Relaxed structures from a DFT study of N on C's site at the C core of the 90° Shockley partial in SiC (F-43m)

They can include metastable forms and reference structures, such as a clean host or a free molecule. Learned potentials proposed many of the starting structures, and made any amorphous part.

The defect in the dipole's cell (C287NSi288, charge +1), relaxed in r2SCAN:
576
Lattice="15.0888 -15.1411 0.0158 16.9147 15.1411 -0.0209 0 0 12.3218" pbc="T T T"
Si 17.458 -12.285 0.011
C 12.054 -10.415 0.01
Si 13.837 -9.778 0.009
C 8.441 -7.88 0.016
C 13.823 -7.883 0.006
Si 15.609 -7.254 0.006
C 15.645 -5.363 0.005
C 20.928 -5.381 0.006
Si 22.7 -4.787 0.022
Si 6.603 -4.693 0.011
Si 17.433 -4.735 0.003
C 22.753 -2.901 0.024
C 27.846 -2.917 0.007
C 6.523 -2.804 0.006
C 17.539 -2.844 0.001
Si 2.875 -2.194 0.012
Si 14.034 -2.198 0.002
C 2.614 -0.31 0.032
C 14.294 -0.312 0.003
Si 0.81 0.322 0.004
Si 6.05 0.36 0.016
C 16.277 2.216 -0.002
C 27.268 2.158 0.005
Si 29.044 2.83 -0.007
Si 12.823 2.897 0.001
C 23.548 4.683 0.029
C 12.87 4.765 0.004
C 18.149 4.754 -0.006
Si 25.353 5.332 0.004
Si 14.627 5.373 0.008
Si 19.956 5.351 0.004
C 9.342 7.241 -0.003
C 14.652 7.252 -0.007
C 19.946 7.252 -0.005
Si 11.103 7.852 0.019
Si 16.389 7.896 0.02
Si 21.758 7.892 0.004
C 11.082 9.714 0.047
C 21.727 9.789 -0.004
Si 12.823 10.357 0.006
Si 18.131 10.414 -0.001
C 18.03 12.295 -0.015
Si 14.469 12.908 -0.018
Si 10.914 0.5 0.138
Si 23.545 2.756 0.065
Si 24.523 -2.324 0.171
C 25.057 -0.5 0.607
Si 8.813 0.505 1.166
C 26.591 -0.494 1.316
C 9.409 -2.732 1.448
C 13.052 -12.936 1.546
C 14.738 -10.406 1.548
C 20.031 -10.367 1.53
Si 16.506 -9.771 1.547
C 11.129 -7.886 1.547
C 16.492 -7.885 1.545
C 21.777 -7.882 1.537
Si 12.93 -7.253 1.548
Si 18.262 -7.251 1.544
Si 23.546 -7.294 1.55
C 12.966 -5.352 1.547
C 18.293 -5.369 1.543
C 7.548 -5.297 1.547
Si 20.067 -4.753 1.545
Si 9.369 -4.66 1.508
Si 14.772 -4.73 1.546
C 20.15 -2.868 1.54
C 14.879 -2.836 1.547
Si 11.339 -2.152 1.526
Si 16.696 -2.205 1.539
C 22.172 -0.381 1.489
C 16.936 -0.316 1.526
Si 18.76 0.312 1.497
Si 30.174 0.313 1.511
C 3.26 2.228 1.533
C 13.648 2.22 1.541
C 18.958 2.208 1.525
C 8.449 2.319 1.465
Si 15.423 2.846 1.543
Si 20.795 2.804 1.533
Si 4.982 2.904 1.516
Si 10.2 2.946 1.524
C 15.495 4.737 1.543
C 20.843 4.712 1.541
C 26.243 4.667 1.539
C 10.222 4.795 1.537
Si 6.697 5.402 1.507
Si 11.988 5.379 1.545
Si 17.27 5.364 1.546
C 17.294 7.258 1.523
C 22.66 7.253 1.547
Si 13.749 7.875 1.55
Si 19.074 7.898 1.545
C 13.716 9.748 1.546
C 19.041 9.788 1.536
Si 15.461 10.394 1.539
Si 20.824 10.435 1.538
C 15.374 12.275 1.52
Si 17.11 12.932 1.524
C 16.887 14.819 1.518
Si 14.814 -12.295 1.55
Si 11.132 -9.803 1.552
Si 7.544 -7.229 1.558
C 23.543 -5.446 1.559
Si 25.29 -4.838 1.626
C 3.824 -2.813 1.555
Si 21.925 -2.273 1.554
Si 26.965 -2.329 1.555
Si 5.611 -2.143 1.569
C 5.336 -0.257 1.613
C 11.756 -0.299 1.589
Si 3.48 0.344 1.564
Si 13.499 0.326 1.559
Si 26.27 2.728 1.552
Si 22.655 5.329 1.567
C 11.996 7.242 1.552
C 25.264 -2.995 1.715
C 24.383 2.108 1.657
Si 23.921 0.232 1.87
C 9.092 -0.276 2.893
Si 8.602 -2.103 3.021
C 29.279 -0.339 3.01
Si 21.341 0.269 3.018
Si 27.402 0.265 2.963
Si 7.578 2.947 3.014
C 7.581 4.801 3.042
C 15.715 -12.927 3.089
Si 17.465 -12.286 3.092
C 12.05 -10.422 3.089
C 17.395 -10.402 3.087
Si 13.835 -9.782 3.087
Si 19.15 -9.761 3.081
C 8.439 -7.883 3.095
C 13.823 -7.887 3.086
C 19.133 -7.888 3.083
Si 15.608 -7.256 3.085
Si 20.896 -7.274 3.08
Si 10.236 -7.23 3.083
C 15.646 -5.366 3.084
C 20.904 -5.416 3.085
C 10.256 -5.302 3.071
Si 22.669 -4.846 3.092
Si 12.081 -4.704 3.086
Si 17.432 -4.735 3.083
Si 6.654 -4.634 3.094
C 22.677 -3.019 3.09
C 27.85 -2.905 3.102
C 12.165 -2.805 3.096
C 17.535 -2.846 3.08
C 6.646 -2.669 3.092
Si 2.868 -2.195 3.089
Si 14.024 -2.192 3.09
Si 19.325 -2.223 3.077
C 2.623 -0.307 3.087
C 14.296 -0.307 3.111
C 19.546 -0.331 3.055
Si 0.823 0.324 3.07
Si 10.864 0.346 3.091
Si 16.103 0.322 3.086
C 11.015 2.237 3.059
C 16.285 2.213 3.078
C 21.656 2.159 3.096
C 27.243 2.163 3.065
C 5.822 2.351 3.068
Si 18.084 2.84 3.074
Si 29.033 2.819 3.06
Si 12.788 2.852 3.076
C 12.847 4.735 3.083
C 18.158 4.738 3.077
C 23.543 4.683 3.128
Si 25.352 5.329 3.086
Si 9.342 5.398 3.073
Si 14.615 5.36 3.084
Si 19.956 5.359 3.083
C 14.632 7.243 3.083
C 9.342 7.252 3.081
C 19.974 7.266 3.079
Si 11.109 7.847 3.101
Si 16.392 7.886 3.082
Si 21.772 7.909 3.085
C 11.093 9.698 3.129
C 16.362 9.769 3.075
C 21.762 9.83 3.075
Si 12.826 10.359 3.095
Si 18.126 10.411 3.076
C 18.026 12.296 3.065
Si 14.465 12.916 3.055
Si 6.014 0.501 3.215
Si 23.533 2.758 3.185
Si 24.357 -2.348 3.268
C 23.845 -0.513 3.732
Si 8.106 0.51 4.25
C 22.305 -0.501 4.404
C 26.735 -0.381 4.548
C 8.438 2.32 4.549
C 13.038 -12.94 4.622
Si 14.808 -12.3 4.628
C 14.734 -10.41 4.628
C 20.03 -10.364 4.63
Si 11.149 -9.78 4.629
Si 16.504 -9.774 4.627
C 11.138 -7.873 4.623
C 16.489 -7.888 4.626
C 21.78 -7.88 4.621
Si 18.259 -7.255 4.622
Si 23.549 -7.284 4.637
Si 7.544 -7.23 4.637
Si 12.935 -7.248 4.625
C 12.971 -5.352 4.622
C 18.288 -5.375 4.624
C 23.546 -5.429 4.645
C 7.548 -5.3 4.633
Si 20.06 -4.766 4.623
Si 9.366 -4.662 4.623
Si 14.776 -4.73 4.624
C 20.135 -2.89 4.621
C 3.807 -2.831 4.623
C 14.886 -2.841 4.624
C 9.402 -2.734 4.619
Si 21.907 -2.328 4.611
Si 26.96 -2.272 4.632
Si 16.698 -2.205 4.621
Si 5.576 -2.143 4.628
C 16.939 -0.318 4.621
Si 3.419 0.336 4.646
Si 13.435 0.338 4.647
Si 18.741 0.315 4.603
Si 30.153 0.309 4.57
C 3.254 2.229 4.622
C 13.636 2.221 4.62
C 18.947 2.208 4.617
Si 15.42 2.844 4.617
Si 20.775 2.82 4.621
Si 26.339 2.808 4.637
Si 4.979 2.91 4.62
Si 10.193 2.9 4.598
C 15.493 4.734 4.621
C 20.837 4.722 4.627
C 26.278 4.712 4.622
C 10.216 4.766 4.609
Si 22.647 5.342 4.649
Si 6.699 5.4 4.593
Si 11.982 5.368 4.626
Si 17.272 5.364 4.619
C 11.99 7.234 4.638
C 17.29 7.255 4.62
C 22.661 7.26 4.63
Si 13.746 7.867 4.627
Si 19.071 7.89 4.62
C 13.718 9.74 4.628
C 19.037 9.781 4.614
Si 15.461 10.398 4.616
Si 20.817 10.425 4.614
C 15.371 12.284 4.602
Si 17.111 12.934 4.602
C 16.889 14.823 4.584
Si 25.301 -4.827 4.684
C 25.28 -2.975 4.74
Si 11.296 -2.154 4.651
C 5.163 -0.283 4.682
C 11.575 -0.269 4.694
C 24.556 2.143 4.741
Si 24.989 0.259 4.954
C 7.825 -0.284 5.961
Si 21.513 0.26 6.048
Si 8.32 -2.137 6.093
C 19.633 -0.334 6.103
C 29.362 -0.342 6.127
Si 27.567 0.264 6.081
C 21.688 2.16 6.138
C 5.874 2.256 6.144
Si 7.588 2.934 6.102
C 7.58 4.79 6.128
Si 9.344 5.386 6.148
C 18.031 12.298 6.146
Si 14.471 12.907 6.144
C 15.708 -12.927 6.17
Si 17.458 -12.285 6.172
C 12.054 -10.415 6.171
C 17.395 -10.398 6.168
Si 13.837 -9.778 6.17
Si 19.148 -9.743 6.163
C 8.439 -7.88 6.178
C 13.823 -7.883 6.167
C 19.138 -7.869 6.163
Si 15.608 -7.254 6.167
Si 20.907 -7.255 6.161
Si 10.241 -7.239 6.165
C 15.645 -5.363 6.166
C 20.928 -5.381 6.166
C 10.271 -5.327 6.151
Si 22.7 -4.787 6.183
Si 6.602 -4.692 6.171
Si 12.091 -4.715 6.162
Si 17.432 -4.734 6.164
C 22.754 -2.9 6.184
C 27.847 -2.918 6.169
C 6.524 -2.803 6.167
C 12.195 -2.823 6.161
C 17.538 -2.844 6.162
Si 2.876 -2.193 6.171
Si 14.033 -2.198 6.163
Si 19.336 -2.22 6.153
C 2.615 -0.309 6.193
C 14.294 -0.314 6.164
Si 0.811 0.323 6.165
Si 16.092 0.321 6.152
Si 6.05 0.362 6.178
C 16.277 2.212 6.159
C 27.267 2.158 6.166
C 11.071 2.346 6.153
Si 18.077 2.842 6.155
Si 23.544 2.757 6.226
Si 29.044 2.83 6.154
Si 12.822 2.896 6.16
C 18.152 4.737 6.163
C 23.546 4.684 6.19
C 12.868 4.764 6.166
Si 25.352 5.332 6.166
Si 14.627 5.375 6.161
Si 19.95 5.356 6.165
C 9.344 7.241 6.159
C 14.639 7.254 6.168
C 19.964 7.255 6.164
Si 11.106 7.851 6.181
Si 16.397 7.891 6.159
Si 21.756 7.891 6.167
C 11.084 9.713 6.209
C 16.365 9.773 6.158
C 21.73 9.79 6.157
Si 12.826 10.355 6.166
Si 18.129 10.414 6.151
Si 24.523 -2.324 6.331
Si 10.913 0.5 6.298
C 25.057 -0.5 6.767
Si 8.813 0.505 7.327
C 26.591 -0.494 7.477
C 9.41 -2.732 7.609
C 22.172 -0.381 7.65
C 8.449 2.319 7.627
C 13.052 -12.936 7.707
Si 14.814 -12.295 7.711
C 14.738 -10.406 7.709
C 20.031 -10.367 7.691
Si 11.132 -9.803 7.712
Si 16.506 -9.771 7.708
C 11.129 -7.886 7.708
C 16.492 -7.885 7.706
C 21.777 -7.882 7.698
Si 12.93 -7.253 7.708
Si 18.262 -7.251 7.704
Si 23.546 -7.294 7.711
Si 7.544 -7.228 7.721
C 12.966 -5.352 7.708
C 18.293 -5.369 7.704
C 23.543 -5.446 7.72
C 7.548 -5.296 7.708
Si 20.067 -4.753 7.706
Si 9.368 -4.66 7.669
Si 14.772 -4.73 7.707
C 20.15 -2.868 7.7
C 3.824 -2.813 7.716
C 14.879 -2.836 7.709
Si 21.925 -2.273 7.714
Si 26.965 -2.329 7.715
Si 11.339 -2.152 7.687
Si 16.696 -2.205 7.7
Si 5.611 -2.143 7.729
C 11.756 -0.299 7.75
C 16.936 -0.316 7.688
Si 3.481 0.344 7.724
Si 13.499 0.326 7.719
Si 18.759 0.312 7.66
Si 30.174 0.313 7.672
C 3.26 2.228 7.694
C 13.648 2.22 7.702
C 18.958 2.208 7.692
Si 26.27 2.728 7.713
Si 15.423 2.846 7.699
Si 20.795 2.804 7.695
Si 4.982 2.904 7.677
Si 10.2 2.946 7.685
C 15.495 4.737 7.702
C 20.843 4.712 7.705
C 26.243 4.667 7.7
C 10.222 4.795 7.7
Si 22.655 5.329 7.729
Si 6.697 5.402 7.668
Si 11.989 5.379 7.705
Si 17.27 5.364 7.697
C 11.996 7.242 7.721
C 17.294 7.258 7.72
C 22.66 7.253 7.713
Si 13.749 7.875 7.706
Si 19.074 7.898 7.696
C 13.716 9.748 7.712
C 19.041 9.788 7.696
Si 15.461 10.394 7.695
Si 20.824 10.435 7.694
C 15.374 12.275 7.688
Si 17.11 12.932 7.683
C 16.887 14.819 7.679
Si 25.29 -4.838 7.786
C 5.336 -0.257 7.774
C 24.383 2.108 7.817
C 25.264 -2.995 7.876
Si 23.921 0.232 8.03
C 9.092 -0.276 9.054
Si 27.401 0.265 9.124
C 15.715 -12.928 9.25
C 12.05 -10.422 9.249
C 17.395 -10.403 9.248
Si 13.835 -9.782 9.248
Si 19.15 -9.761 9.242
C 13.823 -7.887 9.247
C 19.132 -7.888 9.243
Si 15.608 -7.256 9.246
Si 20.895 -7.274 9.241
Si 10.237 -7.23 9.245
C 15.646 -5.366 9.245
C 20.904 -5.416 9.246
C 10.256 -5.302 9.232
Si 12.082 -4.704 9.248
Si 17.432 -4.736 9.244
C 17.535 -2.846 9.241
Si 2.867 -2.197 9.248
Si 19.326 -2.224 9.238
Si 8.603 -2.103 9.182
C 2.622 -0.309 9.248
C 19.546 -0.332 9.217
C 29.279 -0.338 9.172
Si 0.822 0.324 9.231
Si 16.103 0.321 9.246
Si 21.341 0.267 9.179
C 11.016 2.238 9.221
C 16.285 2.216 9.239
C 27.243 2.163 9.225
C 5.822 2.35 9.229
Si 18.083 2.838 9.237
Si 29.033 2.82 9.221
Si 7.578 2.947 9.175
Si 12.789 2.853 9.236
C 12.849 4.736 9.245
C 7.581 4.801 9.203
C 18.154 4.755 9.246
Si 25.354 5.329 9.247
Si 9.342 5.399 9.234
Si 14.615 5.358 9.237
Si 19.962 5.354 9.244
C 9.34 7.252 9.243
C 19.957 7.262 9.248
Si 16.384 7.891 9.222
Si 21.774 7.909 9.249
C 16.367 9.756 9.25
C 21.759 9.828 9.237
Si 18.127 10.411 9.229
C 18.025 12.292 9.226
Si 14.464 12.917 9.217
Si 17.465 -12.286 9.253
C 8.44 -7.883 9.257
Si 22.669 -4.846 9.253
Si 6.655 -4.635 9.254
C 22.677 -3.019 9.25
C 27.849 -2.904 9.263
C 12.165 -2.805 9.257
C 6.644 -2.67 9.253
Si 14.024 -2.192 9.251
C 14.297 -0.306 9.272
Si 10.864 0.346 9.252
C 21.658 2.158 9.257
Si 23.534 2.757 9.347
C 23.545 4.682 9.289
C 14.645 7.242 9.258
Si 11.106 7.847 9.263
C 11.091 9.699 9.29
Si 12.823 10.361 9.255
Si 24.357 -2.348 9.428
Si 6.013 0.5 9.377
C 23.845 -0.513 9.893
Si 8.106 0.51 10.412
C 22.305 -0.502 10.565
C 26.734 -0.381 10.709
Si 30.153 0.31 10.731
C 8.439 2.32 10.71
C 16.889 14.822 10.745
C 13.038 -12.939 10.783
Si 14.808 -12.3 10.789
C 14.734 -10.41 10.789
C 20.03 -10.364 10.791
Si 11.15 -9.78 10.79
Si 16.504 -9.774 10.788
C 11.139 -7.873 10.784
C 16.489 -7.888 10.787
C 21.779 -7.881 10.782
Si 18.259 -7.255 10.783
Si 23.546 -7.284 10.798
Si 7.546 -7.23 10.798
Si 12.936 -7.248 10.786
C 12.972 -5.352 10.783
C 18.288 -5.375 10.785
C 23.545 -5.429 10.806
C 7.548 -5.301 10.794
Si 20.061 -4.767 10.784
Si 25.299 -4.826 10.845
Si 9.366 -4.662 10.784
Si 14.776 -4.73 10.785
C 20.136 -2.892 10.782
C 3.801 -2.838 10.784
C 14.886 -2.84 10.785
C 9.403 -2.734 10.78
Si 21.907 -2.329 10.772
Si 26.958 -2.271 10.793
Si 11.296 -2.153 10.812
Si 16.698 -2.206 10.782
Si 5.575 -2.147 10.789
C 5.161 -0.287 10.843
C 16.939 -0.317 10.782
Si 3.418 0.335 10.807
Si 13.437 0.34 10.808
Si 18.741 0.313 10.764
C 3.253 2.227 10.783
C 13.639 2.227 10.781
C 18.948 2.21 10.778
Si 15.424 2.844 10.778
Si 20.778 2.816 10.782
Si 26.34 2.807 10.798
Si 4.978 2.909 10.781
Si 10.194 2.9 10.759
C 20.839 4.721 10.788
C 26.279 4.712 10.783
C 10.217 4.767 10.77
C 15.501 4.753 10.782
Si 17.273 5.34 10.78
Si 22.651 5.34 10.81
Si 6.698 5.4 10.754
Si 11.982 5.369 10.787
C 11.99 7.235 10.799
N 17.287 7.256 10.781
C 22.66 7.259 10.791
Si 13.741 7.872 10.788
Si 19.092 7.896 10.781
C 13.716 9.741 10.789
C 19.021 9.765 10.774
Si 15.455 10.4 10.777
Si 20.819 10.42 10.775
C 15.371 12.283 10.763
Si 17.11 12.933 10.763
C 25.278 -2.975 10.901
C 11.577 -0.267 10.855
C 24.557 2.142 10.902
Si 24.988 0.259 11.115
C 7.825 -0.285 12.122
Si 21.514 0.258 12.209
Si 27.567 0.264 12.242
C 15.708 -12.928 12.331
C 17.395 -10.398 12.329
Si 19.148 -9.743 12.324
C 19.138 -7.87 12.324
Si 20.906 -7.255 12.323
Si 10.242 -7.239 12.325
C 10.271 -5.327 12.312
Si 12.091 -4.715 12.323
C 12.195 -2.823 12.322
Si 19.337 -2.221 12.314
Si 8.32 -2.137 12.254
C 19.634 -0.335 12.263
C 29.361 -0.341 12.287
Si 16.092 0.321 12.313
C 21.689 2.159 12.299
C 5.874 2.255 12.305
C 11.072 2.347 12.314
Si 18.076 2.84 12.313
Si 7.587 2.933 12.263
C 7.58 4.789 12.288
Si 9.344 5.386 12.309
C 16.371 9.761 12.305
